triclinic SnHgS2(010) surface (P-1, #2), film 10.4 angstroms in thickness by LDA → work function 5.40 eV
Mg2Y3In (P-3m1), (10-10) surface, 9.1 Å film by HSE06 → work function 3.38 eV
orthorhombic Nb2W2Mo(110) surface (Fmm2, #42), film 9.1 angstroms in thickness by r2SCAN+SOC → work function 4.00 eV
tetragonal Ag2CuAl(110) surface (P4mm, #99), film 6.4 angstroms in thickness by HSE06 (remark: doubtful) → work function 4.31 eV
orthorhombic TaPd3(100) surface (Pmmn, #59), film 6.8 angstroms in thickness by PBEsol → work function 4.88 eV
hexagonal Sc2S(10-10) surface (P6_3/mmc, #194), film 8.9 angstroms in thickness by r²SCAN → work function 2.78 eV
tetragonal ZrTi2V2N5(110) surface (I4/mmm, #139), film 8.5 angstroms in thickness by r²SCAN → work function 2.77 eV
tetragonal V3Ga2(100) surface (P4/mbm, #127), film 9.8 angstroms in thickness by r²SCAN → work function 4.39 eV
monoclinic Hf2Ti4In3(100) surface (C2/m, #12), film 20.7 angstroms in thickness by HSEsol → work function 3.96 eV
rhombohedral IrRhCoNi(11-20) surface (R3m, #160), film 7.9 angstroms in thickness by HISS (remark: doubtful) → work function 4.42 eV
cubic CuSn2(111) surface (Fm-3m, #225), film 14.8 angstroms in thickness by r²SCAN → work function 4.25 eV
trigonal Cr2Al(10-10) surface (P-3m1, #164), film 14.1 angstroms in thickness by HSE06 → work function 3.92 eV
A15 molybdenum(001) surface, film 5.6 angstroms in thickness by r2SCAN+SOC → work function 4.08 eV [measured: Mo (bcc, Im-3m): work function 4.53 eV (single crystal, (001) face)]
tetragonal LaYO2Te(100) surface (I4mm, #107), film 6.0 angstroms in thickness by r2SCAN+rVV10 → work function 3.40 eV
tetragonal BaMgAg(100) surface (I4/mmm, #139), film 9.4 angstroms in thickness by PBEsol+D3(BJ) → work function 2.72 eV
cubic BaNiSn(001) surface (P2_13, #198), film 10.3 angstroms in thickness by optB86b-vdW → work function 3.19 eV